Relaxed structures from a DFT study of Cu on Ga's site at the threading mixed (a+c) dislocation in GaN (P63mc)

They can include metastable forms and reference structures, such as a clean host or a free molecule. Learned potentials proposed many of the starting structures, and made any amorphous part.

The defect in the dipole's cell (CuGa335N336, net moment 2 μB), relaxed in r2SCAN:
672
Lattice="19.2073 -19.3712 2.4399 18.9034 19.3712 -3.2153 0 0 10.3674" pbc="T T T"
N 16.951 11.998 -1.871
N 21.708 9.216 -1.776
N 20.167 11.987 -1.761
N 23.335 11.996 -1.796
N 15.472 14.846 -1.823
N 18.722 14.771 -1.667
Ga 13.676 10.169 -1.551
N 21.918 14.764 -1.641
Ga 28.041 7.45 -1.508
N 17.445 17.573 -1.458
Ga 26.449 10.164 -1.373
N 20.624 17.537 -1.44
Ga 16.891 10.122 -1.277
Ga 15.336 12.952 -1.324
Ga 24.914 7.424 -1.2
Ga 20.113 10.136 -1.15
Ga 23.298 10.16 -1.181
Ga 24.936 12.917 -1.188
Ga 26.624 4.711 -1.124
Ga 18.547 7.353 -1.139
Ga 21.757 7.39 -1.083
Ga 18.57 12.902 -1.134
Ga 21.772 12.909 -1.093
Ga 17.146 15.701 -1.012
Ga 20.337 4.615 -0.906
Ga 23.514 4.647 -0.932
Ga 20.354 15.673 -0.946
Ga 28.605 2.059 -0.794
Ga 35.328 0.982 -0.653
Ga 25.468 1.91 -0.683
Ga 19.076 18.453 -0.725
Ga 32.195 1.265 -0.631
Ga 19.145 1.824 -0.614
Ga 22.307 1.866 -0.62
Cu 30.406 -0.544 -0.518
N 32.566 4.794 -0.376
Ga 21.065 -0.926 -0.283
Ga 24.231 -0.889 -0.305
Ga 27.385 -0.812 -0.299
N 7.078 4.643 -0.281
Ga 12.85 0.539 -0.123
Ga 34.169 3.793 -0.128
N 10.351 4.577 -0.111
N 8.86 7.399 -0.06
Ga 26.223 -3.629 0.044
Ga 9.88 0.841 0.03
Ga 3.564 0.92 0.044
Ga 6.729 0.912 0.036
N 31.323 -4.387 0.129
N 10.522 10.21 0.103
N 12.117 7.327 0.222
Ga 16.794 -3.798 0.322
Ga 29.506 -3.539 0.272
Ga 5.442 3.696 0.26
Ga 8.652 3.665 0.331
N 29.554 4.8 0.27
Ga 28.026 -6.373 0.371
N 13.713 4.411 0.404
N 27.979 7.471 0.433
N 13.719 10.185 0.422
Ga 7.209 6.47 0.455
Ga 11.925 3.577 0.558
Ga 10.427 6.415 0.641
N 15.327 7.286 0.593
N 26.404 10.185 0.571
N 15.37 12.972 0.644
Ga 31.276 -6.287 0.732
N 12.201 -4.77 0.725
Ga 31.192 4.082 0.714
N 24.891 7.419 0.746
N 16.914 10.126 0.689
Ga 15.398 -6.586 0.835
N 26.594 4.69 0.817
N 18.564 7.333 0.825
N 20.113 10.137 0.807
N 23.276 10.169 0.769
N 18.569 12.919 0.826
N 24.892 12.947 0.761
N 10.64 -7.435 0.882
N 17.131 4.506 0.933
Ga 29.606 6.607 0.885
N 21.759 7.376 0.871
Ga 12.08 9.209 0.868
N 21.747 12.93 0.86
N 17.126 15.728 0.949
N 33.464 -1.658 0.959
N 23.525 4.623 1.019
Ga 13.671 6.291 1.019
N 20.319 15.705 1.011
N 28.639 2.009 1.149
N 20.364 4.582 1.054
Ga 28.016 9.276 1.059
Ga 13.689 12.063 1.071
N 7.548 -7.386 1.233
Ga 13.844 -4.063 1.186
Ga 33.106 -3.541 1.219
Ga 15.273 9.179 1.189
N 19.037 18.494 1.229
Ga 12.274 -6.583 1.333
N 9.223 -4.664 1.264
N 35.347 1.032 1.307
N 32.216 1.332 1.307
N 19.172 1.78 1.345
N 22.336 1.834 1.337
N 25.497 1.874 1.276
Ga 26.501 6.534 1.315
Ga 24.877 9.251 1.34
Ga 16.929 11.986 1.346
N 30.238 -0.555 1.434
N 16.014 1.635 1.36
Ga 28.196 3.839 1.402
Ga 16.951 6.403 1.407
Ga 18.507 9.203 1.403
Ga 23.337 11.994 1.437
Ga 15.438 14.804 1.388
Ga 10.69 -9.238 1.498
N 6.156 -4.606 1.491
Ga 23.371 6.481 1.522
Ga 21.714 9.228 1.454
Ga 20.153 11.98 1.465
N 11.201 -1.984 1.563
N 27.364 -0.855 1.644
Ga 15.613 3.507 1.596
Ga 20.189 6.453 1.552
Ga 18.696 14.748 1.554
Ga 21.898 14.749 1.587
N 8.055 -1.849 1.68
N 14.766 -1.365 1.709
N 17.907 -1.058 1.731
N 21.086 -0.965 1.674
N 24.246 -0.925 1.651
Ga 35.128 -0.853 1.714
Ga 25.139 3.734 1.688
Ga 9.161 -6.503 1.777
Ga 10.828 -3.822 1.848
N 4.892 -1.831 1.754
Ga 32.083 -0.596 1.823
N 12.833 0.569 1.807
Ga 18.814 3.653 1.752
Ga 21.999 3.699 1.777
N 34.139 3.87 1.805
Ga 17.421 17.538 1.763
Ga 20.596 17.514 1.787
N 19.878 -3.75 2.029
N 23.038 -3.711 1.959
N 26.249 -3.672 2.008
N 3.59 0.944 2
N 6.754 0.941 1.991
N 9.895 0.883 1.982
Ga 27.151 1.033 1.999
Ga 30.331 1.449 1.993
N 23.068 -14.723 2.121
Ga 7.763 -3.708 2.13
Ga 17.674 0.829 2.112
Ga 20.81 0.911 2.089
Ga 23.972 0.951 2.059
Ga 33.838 2.014 2.102
N 19.899 -14.718 2.186
N 21.625 -6.485 2.197
N 24.819 -6.457 2.183
Ga 4.626 -3.69 2.248
N 29.526 -3.575 2.221
N 5.467 3.721 2.218
N 21.63 -11.977 2.27
N 24.827 -11.966 2.254
N 23.27 -9.222 2.266
N 26.487 -9.195 2.326
N 28.057 -6.399 2.337
N 16.773 -3.882 2.259
Ga 14.655 0.577 2.254
N 8.683 3.7 2.293
N 16.784 -14.648 2.377
N 18.475 -11.963 2.431
N 20.094 -9.244 2.362
N 18.475 -6.536 2.377
Ga 19.559 -1.883 2.449
Ga 22.719 -1.839 2.398
Ga 25.877 -1.791 2.405
Ga 29.026 -1.684 2.381
Ga 12.879 -1.401 2.408
Ga 9.704 -1.003 2.384
Ga 6.517 -0.93 2.447
N 7.232 6.49 2.415
Ga 19.602 -18.449 2.513
Ga 16.394 -2.035 2.538
Ga 3.342 -0.923 2.481
N 11.958 3.597 2.517
N 31.072 3.763 2.529
N 16.938 -9.252 2.62
N 10.463 6.433 2.608
Ga 21.473 -15.683 2.718
N 31.336 -6.287 2.71
Ga 21.496 -4.621 2.7
Ga 24.674 -4.583 2.682
Ga 11.562 1.7 2.715
Ga 2.039 1.848 2.725
Ga 8.383 1.818 2.723
Ga 5.209 1.851 2.707
Ga 18.335 -15.673 2.828
N 15.335 -11.93 2.751
N 15.339 -6.558 2.774
Ga 27.932 -4.501 2.82
N 29.545 6.54 2.823
N 12.115 9.202 2.841
Ga 20.062 -12.917 2.939
Ga 23.222 -12.906 2.852
Ga 21.697 -10.151 2.941
Ga 24.875 -10.124 2.916
Ga 23.239 -7.369 2.852
Ga 26.443 -7.326 2.911
Ga 18.391 -4.682 2.864
Ga 7.097 4.615 2.941
Ga 32.674 4.69 2.868
Ga 28.084 -10.111 3.041
N 13.785 -9.237 3.011
Ga 20.09 -7.408 2.956
N 13.726 -3.779 3.004
N 13.733 6.301 2.997
N 27.968 9.244 3.001
N 13.712 12.074 3.045
Ga 18.553 -10.159 3.119
Ga 29.678 -7.27 3.147
Ga 10.358 4.534 3.101
Ga 16.939 -12.88 3.175
N 12.201 -11.891 3.201
Ga 16.968 -7.437 3.238
N 33.102 -3.53 3.179
Ga 8.85 7.383 3.156
N 15.304 9.176 3.161
N 12.212 -6.526 3.273
Ga 15.318 -4.72 3.331
N 28.098 3.746 3.342
N 26.446 6.489 3.259
N 24.849 9.234 3.287
Ga 10.488 10.199 3.316
N 16.949 12 3.313
Ga 15.413 -10.139 3.448
N 10.633 -9.205 3.439
Ga 31.333 -4.408 3.35
N 16.977 6.382 3.373
Ga 12.078 7.303 3.431
N 18.521 9.198 3.365
N 21.708 9.217 3.408
N 20.166 11.987 3.423
N 23.334 11.997 3.388
N 15.468 14.851 3.361
N 15.54 3.522 3.531
Ga 29.705 4.743 3.512
N 20.178 6.429 3.509
N 23.337 6.449 3.473
N 18.722 14.772 3.517
N 21.918 14.764 3.542
Ga 13.831 -12.796 3.596
N 25.071 3.68 3.635
Ga 13.757 4.422 3.643
Ga 13.675 10.172 3.632
Ga 13.838 -7.443 3.671
N 9.102 -6.462 3.72
N 35.1 -0.812 3.666
N 18.769 3.622 3.71
N 21.948 3.656 3.731
Ga 28.042 7.449 3.676
N 20.626 17.538 3.744
N 17.45 17.575 3.723
N 10.733 -3.738 3.784
N 32.066 -0.569 3.77
Ga 15.294 7.295 3.803
Ga 26.449 10.164 3.811
Ga 12.263 -10.104 3.869
N 30.271 1.347 3.933
Ga 16.89 10.124 3.907
Ga 15.334 12.956 3.86
Ga 12.348 -4.726 3.971
N 20.755 0.861 4.043
N 23.908 0.897 4.015
N 27.083 0.973 3.959
N 33.839 2.097 4.047
Ga 18.546 7.354 4.045
Ga 24.912 7.426 3.984
Ga 20.112 10.136 4.034
Ga 23.298 10.161 4.003
Ga 18.57 12.903 4.05
Ga 24.936 12.917 3.995
Ga 10.705 -7.415 4.126
N 7.697 -3.659 4.077
N 17.624 0.789 4.062
Ga 17.084 4.558 4.146
Ga 26.621 4.718 4.059
Ga 21.757 7.39 4.1
Ga 21.771 12.909 4.09
N 4.575 -3.652 4.2
Ga 33.454 -1.726 4.176
N 14.618 0.55 4.188
Ga 17.147 15.703 4.17
Ga 20.355 15.674 4.238
N 28.966 -1.768 4.334
N 12.825 -1.326 4.344
N 9.645 -0.951 4.344
Ga 20.336 4.615 4.277
Ga 23.512 4.649 4.252
N 19.509 -1.937 4.404
N 22.671 -1.89 4.353
N 25.837 -1.844 4.361
N 3.293 -0.882 4.436
N 6.46 -0.884 4.403
Ga 28.584 2.094 4.382
N 19.624 -18.419 4.469
Ga 7.573 -7.385 4.474
Ga 9.251 -4.689 4.508
N 16.392 -2.112 4.489
Ga 35.326 0.977 4.533
Ga 32.188 1.279 4.505
Ga 25.46 1.913 4.501
Ga 19.08 18.454 4.459
N 24.646 -4.616 4.642
Ga 15.989 1.712 4.581
Ga 19.144 1.824 4.57
Ga 22.304 1.867 4.564
N 21.492 -15.659 4.672
N 21.447 -4.661 4.652
Ga 6.149 -4.621 4.726
Ga 30.308 -0.511 4.673
N 11.499 1.783 4.674
N 1.993 1.889 4.679
N 5.165 1.892 4.662
N 8.343 1.866 4.68
N 18.34 -15.641 4.778
N 23.232 -12.889 4.807
N 23.221 -7.384 4.807
N 18.316 -4.738 4.809
N 27.922 -4.542 4.791
Ga 11.148 -2.071 4.796
N 32.566 4.786 4.806
N 20.055 -12.899 4.889
N 21.684 -10.148 4.892
N 24.881 -10.119 4.874
N 20.047 -7.427 4.903
N 26.449 -7.339 4.875
Ga 8.023 -1.882 4.907
Ga 14.736 -1.283 4.947
Ga 21.062 -0.926 4.902
Ga 24.223 -0.887 4.882
Ga 27.365 -0.808 4.879
N 7.077 4.643 4.903
N 28.109 -10.109 5.007
Ga 4.863 -1.853 4.982
Ga 17.887 -0.996 4.953
N 16.909 -12.858 5.116
N 18.518 -10.159 5.064
N 29.714 -7.284 5.12
Ga 12.85 0.539 5.06
Ga 34.167 3.786 5.056
N 10.351 4.577 5.072
N 8.86 7.4 5.123
Ga 18.085 -17.505 5.229
N 16.902 -7.467 5.18
Ga 23.013 -3.677 5.186
Ga 26.215 -3.63 5.228
Ga 9.88 0.842 5.214
Ga 3.563 0.92 5.228
Ga 6.729 0.913 5.22
Ga 23.103 -14.75 5.35
N 15.203 -4.81 5.269
N 31.299 -4.376 5.308
Ga 19.864 -3.71 5.262
N 10.522 10.214 5.287
Ga 19.95 -14.755 5.42
N 15.358 -10.155 5.389
Ga 21.625 -6.46 5.429
Ga 24.802 -6.429 5.409
Ga 5.441 3.697 5.444
N 12.117 7.328 5.405
N 13.764 -12.837 5.535
Ga 21.66 -11.989 5.503
Ga 24.838 -11.976 5.48
Ga 23.276 -9.213 5.496
Ga 26.474 -9.189 5.549
Ga 16.794 -3.798 5.506
Ga 29.483 -3.532 5.453
Ga 8.652 3.665 5.514
N 29.563 4.789 5.452
Ga 16.855 -14.707 5.617
Ga 20.12 -9.236 5.599
N 13.765 -7.477 5.611
Ga 18.497 -6.508 5.618
Ga 28.023 -6.374 5.556
N 13.712 4.412 5.587
Ga 7.209 6.471 5.639
N 27.982 7.468 5.616
N 13.719 10.186 5.605
Ga 18.526 -11.985 5.67
Ga 11.924 3.577 5.742
N 12.202 -10.134 5.809
Ga 10.427 6.416 5.825
N 15.327 7.287 5.776
N 26.405 10.183 5.755
N 15.37 12.975 5.828
Ga 16.985 -9.264 5.862
Ga 31.271 -6.279 5.912
N 12.201 -4.77 5.909
Ga 31.199 4.06 5.899
N 24.892 7.418 5.93
N 16.914 10.127 5.872
N 24.892 12.947 5.944
Ga 15.402 -11.968 5.993
Ga 15.398 -6.586 6.019
N 26.598 4.688 6.002
N 18.564 7.333 6.008
N 20.113 10.137 5.991
N 23.277 10.168 5.953
N 18.57 12.919 6.01
N 21.747 12.929 6.044
N 10.64 -7.435 6.066
N 33.484 -1.646 6.139
N 17.131 4.506 6.117
Ga 29.609 6.599 6.066
N 21.76 7.376 6.055
Ga 12.08 9.21 6.052
N 17.129 15.73 6.131
N 20.365 4.582 6.238
N 23.527 4.622 6.203
Ga 13.671 6.291 6.202
Ga 28.018 9.273 6.243
N 20.321 15.705 6.195
Ga 13.843 -9.267 6.255
N 28.644 2.008 6.33
Ga 13.69 12.064 6.255
Ga 12.272 -11.931 6.444
N 7.548 -7.386 6.417
N 9.223 -4.664 6.448
Ga 13.844 -4.063 6.37
Ga 33.112 -3.524 6.408
N 32.22 1.393 6.439
Ga 15.274 9.179 6.373
N 19.04 18.495 6.413
Ga 12.274 -6.583 6.517
N 35.344 1.037 6.495
N 16.015 1.635 6.543
N 19.173 1.78 6.529
N 22.338 1.833 6.521
N 25.5 1.873 6.46
Ga 26.503 6.533 6.499
Ga 24.878 9.251 6.524
Ga 16.929 11.987 6.529
N 30.309 -0.521 6.599
Ga 28.2 3.836 6.592
Ga 16.951 6.403 6.591
Ga 18.507 9.203 6.587
Ga 21.715 9.227 6.638
Ga 20.154 11.98 6.649
Ga 23.337 11.994 6.621
Ga 15.444 14.807 6.573
Ga 10.69 -9.238 6.682
N 6.156 -4.606 6.675
N 11.201 -1.984 6.747
Ga 20.189 6.453 6.736
Ga 23.372 6.481 6.706
Ga 18.698 14.748 6.738
N 24.258 -0.924 6.837
N 27.404 -0.854 6.834
Ga 15.614 3.507 6.781
Ga 21.899 14.748 6.771
N 4.892 -1.831 6.938
N 8.055 -1.849 6.864
N 14.766 -1.365 6.893
N 17.909 -1.059 6.915
N 21.09 -0.966 6.859
Ga 35.141 -0.85 6.904
Ga 18.814 3.653 6.936
Ga 25.141 3.733 6.872
Ga 9.161 -6.503 6.961
Ga 10.828 -3.822 7.032
Ga 32.14 -0.542 7.002
N 12.834 0.569 6.99
Ga 22.001 3.699 6.961
N 34.141 3.877 6.991
Ga 17.427 17.536 6.951
Ga 20.598 17.514 6.971
N 23.04 -3.711 7.142
N 18.039 -17.456 7.183
N 19.878 -3.75 7.213
N 26.25 -3.67 7.189
N 3.59 0.944 7.183
N 6.754 0.941 7.174
N 9.895 0.883 7.166
Ga 23.975 0.951 7.244
Ga 27.16 1.035 7.181
Ga 30.355 1.463 7.164
N 23.067 -14.723 7.304
Ga 7.763 -3.708 7.314
Ga 17.675 0.829 7.296
Ga 20.812 0.911 7.273
Ga 33.834 2.025 7.295
N 19.898 -14.718 7.369
N 24.828 -11.965 7.438
N 23.271 -9.222 7.45
N 21.626 -6.485 7.381
N 24.82 -6.455 7.367
N 16.773 -3.882 7.443
Ga 4.626 -3.69 7.432
N 29.523 -3.533 7.414
Ga 14.655 0.577 7.438
N 5.467 3.721 7.402
N 21.63 -11.977 7.454
N 20.094 -9.244 7.546
N 26.489 -9.192 7.51
N 28.061 -6.388 7.521
N 8.683 3.7 7.477
N 16.78 -14.653 7.56
N 18.474 -11.965 7.614
N 18.475 -6.536 7.561
Ga 19.562 -1.883 7.632
Ga 22.727 -1.838 7.582
Ga 25.901 -1.786 7.588
Ga 29.104 -1.627 7.602
Ga 12.88 -1.401 7.592
Ga 9.704 -1.003 7.568
Ga 6.517 -0.93 7.631
N 7.232 6.49 7.599
Ga 19.601 -18.45 7.696
Ga 16.395 -2.035 7.722
Ga 3.343 -0.922 7.665
N 11.958 3.597 7.7
N 31.067 3.777 7.722
N 16.937 -9.253 7.804
N 10.463 6.433 7.792
Ga 21.473 -15.683 7.902
N 15.334 -11.932 7.935
N 31.338 -6.281 7.892
Ga 21.497 -4.62 7.883
Ga 24.676 -4.579 7.867
Ga 11.562 1.7 7.899
Ga 2.04 1.848 7.909
Ga 8.383 1.818 7.907
Ga 5.209 1.851 7.891
Ga 18.334 -15.674 8.012
Ga 23.222 -12.906 8.036
Ga 23.24 -7.368 8.036
N 15.339 -6.559 7.957
Ga 18.391 -4.682 8.048
Ga 27.934 -4.485 8.003
N 29.542 6.54 8.006
N 12.116 9.201 8.025
Ga 20.061 -12.917 8.123
Ga 21.698 -10.151 8.124
Ga 24.876 -10.122 8.099
Ga 20.09 -7.408 8.14
Ga 26.446 -7.321 8.094
Ga 7.098 4.615 8.125
Ga 32.675 4.697 8.056
Ga 28.085 -10.109 8.224
N 13.785 -9.238 8.195
N 13.726 -3.78 8.188
N 13.734 6.301 8.181
N 27.967 9.244 8.184
N 13.715 12.069 8.229
Ga 18.552 -10.16 8.303
Ga 29.68 -7.266 8.33
Ga 10.358 4.533 8.285
Ga 8.85 7.382 8.34
N 15.305 9.175 8.345
Ga 16.938 -12.883 8.358
N 12.202 -11.894 8.384
Ga 16.969 -7.438 8.421
N 33.108 -3.518 8.366
N 26.448 6.484 8.443
N 12.212 -6.527 8.457
Ga 15.318 -4.72 8.515
Ga 31.354 -4.409 8.543
N 28.102 3.729 8.533
N 18.522 9.197 8.549
N 24.85 9.232 8.471
Ga 10.489 10.198 8.499
Ga 15.413 -10.141 8.631
N 10.634 -9.206 8.623
N 16.977 6.381 8.557
Ga 12.078 7.302 8.615
N 15.541 3.521 8.715
Ga 29.696 4.747 8.701
N 20.179 6.428 8.693
N 23.337 6.447 8.657
Ga 13.83 -12.802 8.778
N 25.073 3.676 8.819
Ga 13.757 4.421 8.827
Ga 13.838 -7.443 8.854
N 9.102 -6.462 8.904
N 35.11 -0.811 8.856
N 32.137 -0.5 8.909
N 18.77 3.622 8.894
N 21.949 3.655 8.915
N 10.734 -3.739 8.967
Ga 15.294 7.294 8.987
Ga 12.264 -10.106 9.053
N 27.094 0.963 9.143
N 30.334 1.407 9.095
Ga 12.348 -4.727 9.154
N 17.625 0.789 9.246
N 20.758 0.861 9.226
N 23.913 0.896 9.2
N 33.837 2.107 9.247
Ga 10.706 -7.416 9.31
N 7.698 -3.659 9.26
Ga 17.085 4.557 9.33
N 4.576 -3.652 9.384
Ga 33.453 -1.717 9.364
N 14.619 0.55 9.371
N 22.675 -1.89 9.536
N 25.848 -1.844 9.541
N 12.826 -1.326 9.528
N 9.645 -0.952 9.527
N 19.511 -1.937 9.587
N 28.999 -1.778 9.583
N 3.294 -0.882 9.62
N 6.46 -0.884 9.587
N 19.624 -18.418 9.653
Ga 7.574 -7.386 9.657
Ga 9.252 -4.69 9.691
N 16.393 -2.112 9.673
N 21.448 -4.66 9.836
N 24.65 -4.614 9.827
Ga 15.99 1.712 9.765
N 5.166 1.891 9.846
N 21.492 -15.659 9.856
Ga 6.149 -4.622 9.91
N 11.5 1.783 9.857
N 1.994 1.889 9.862
N 8.343 1.866 9.864
N 18.341 -15.638 9.961
N 23.232 -12.889 9.99
N 23.222 -7.383 9.991
N 18.317 -4.737 9.993
N 27.93 -4.541 9.973
Ga 11.149 -2.071 9.98
N 20.056 -12.899 10.072
N 21.684 -10.148 10.075
N 24.882 -10.119 10.057
N 20.047 -7.426 10.087
N 26.45 -7.338 10.058
Ga 8.024 -1.883 10.09
Ga 14.737 -1.283 10.13
Ga 17.888 -0.996 10.136
N 18.519 -10.157 10.248
N 28.109 -10.11 10.19
Ga 4.863 -1.853 10.166
N 16.91 -12.855 10.3
N 29.716 -7.284 10.304
Ga 18.085 -17.502 10.412
N 16.902 -7.466 10.364
Ga 19.866 -3.709 10.446
Ga 23.016 -3.676 10.369
Ga 23.104 -14.75 10.533
N 15.203 -4.81 10.453
Ga 19.951 -14.754 10.604
N 15.358 -10.154 10.572
Ga 21.626 -6.459 10.613
Ga 24.803 -6.428 10.592
N 13.764 -12.834 10.718
Ga 21.66 -11.989 10.687
Ga 24.838 -11.975 10.663
Ga 23.277 -9.213 10.679
Ga 26.475 -9.188 10.732
Ga 16.857 -14.703 10.802
Ga 20.121 -9.236 10.783
N 13.765 -7.476 10.795
Ga 18.497 -6.507 10.802
Ga 18.527 -11.983 10.853
N 12.201 -10.134 10.993
Ga 16.985 -9.263 11.046
Ga 15.402 -11.967 11.176
Ga 13.842 -9.267 11.439
Ga 12.27 -11.93 11.627
N 18.042 -17.453 12.366
